First-principles data

GGA-PBEsol predicts that interstitial N at the metastable form of the coincidence interface of C54 TiSi2(001) with N-terminated wurtzite AlN(000-1) (one solute atom per 0.79 nm², matched at 4:9 surface cells, rotated by 0.1°, AlN strained by 2.5% and 1.9%, with a the shortest axis and c the longest) (remark: not checked against measurements; an idealized interface, with no sites tried inside the AlN; the clean interface may be only metastable) has a segregation energy from an interstitial site in bulk TiSi2 (negative if bound) (most stable site) of -2.55 eV.
PBEsol + non-self-consistent spin-orbit coupling on rescaled r²SCAN geometries predicts that a freestanding 4.04-nm-thick (100)-oriented thin film of iridium (Fm-3m) (21 atomic layers, 300 K, current along [011]) (remark: not checked against measurements; a lower magnetic state may have been missed) has a ballistic conductance per width of 78.9 G₀/nm, a ballistic conductance per cross-sectional area of 1.52 ×10¹⁵ S/m², a ratio to the bulk's ballistic conductance per area of 0.782 and a ratio to the bulk's conductivity (at the same constant relaxation time) of 0.673.
rev-vdW-DF2 gives the band of the Ge-H stretch of GeH bonded to three Si (one mode per cell) at the reacting site before the step I* + H* → HI(g) (at facing atoms of two dimer rows (Si-I and Ge-H)) on Si(001)-(2×1) surface terminated with hydrogen except at the reaction site (2.4 nm² cell) a mean length of the stretching bonds of 1.551 Å.
ωB97M-V//ωB97X-D3(BJ) gives the gas-phase dissociative electron attachment e⁻ + MgCp(NCO) → MgCp⁻ + NCO (remark: not checked against measurements) a thermochemical threshold energy at 0 K of 3.88 eV.